{"compound": "layered lithium cobaltate", "space_group": "R3̄m, #166", "method": "PBE0", "calculated direct gap E_g,dir [eV]": 4.944}
{"compound": "Pb₂HfTiO₆", "space_group": "Imm2, #44", "method": "PBEsol+U", "remark": "doubtful", "m_e* [m_0]": 0.92}